DFT results

Task: estimate the r2SCAN molecular dynamics result for one impact of a neutral 35 eV Ar atom on clean Si(100)-p(2×2) asymmetric-dimer surface after addition of 13.5 F/nm² (impinging along the normal, aimed 0.1 Å from the highest Si, with the line 1.30 Å from an F atom 0.8 Å over the top and 1.50 Å from an F atom 0.6 Å over the top, surface at 0 K) (remark: one trajectory, not a mean).
Answer: largest depth attained by Ar along the inward normal from the uppermost host atom (negative above it) -1.19 angstrom, shortest distance reached between the projectile and any fluorine atom 1.74 angstrom, shortest distance reached between the projectile and any silicon atom 1.46 angstrom, maximum recoil energy of any Si target atom 13.30 eV and maximum recoil energy of any F target atom 5.35 eV

Q: What does PBEsol (partly with r2SCAN force constants) + T-matrix and Boltzmann transport give for interstitial As in zinc-blende GaP in F-43m (charge -1, no free-carrier scattering, 1e20 defects/cm³) (remark: the same calculation in r2SCAN missed its lab check on dopants that give free carriers; the defect's scattering is probably a little low; from a small supercell, whose images affect the defect strongly)?
A: The κL (300 K, massless defect, IFC perturbation only) is 22.1 W/m·K.

Q: What does r2SCAN+rVV10 give for a bilayer of α-In2Se3-type Al2Se3 (fourfold side down) with its upper layer shifted 7/12 of the cell's long diagonal from AbBcA AcCbA stacking (sites lettered from the bottom, anions in capitals, AbBcA BaAcB is at 1/3) (remark: not checked against measurements; rough, as the gap is nearly or fully closed)?
A: The relative stacking energy, referenced to AbBcA BaAcB is 9.35 meV per unit cell, the perpendicular distance between facing atomic planes of neighbouring layers is 3.419 angstrom and the ΔV (top vacuum − bottom vacuum) is -3815.0 mV.

Q: What does r2SCAN+rVV10 give for Ta(NMe2)5 adsorbed on bare monoclinic HfO2(001) (coverage 0.95 per nm², reacted: split into TaC8H24N4 (on Hf and O) and C2H6N (on Hf), 1 Ta-N bond opened) (remark: not checked against measurements; the clean slab may have lower forms; other products may be lower)?
A: The reactive adsorption energy relative to the gas-phase molecule (negative = exothermic) is -3.04 eV.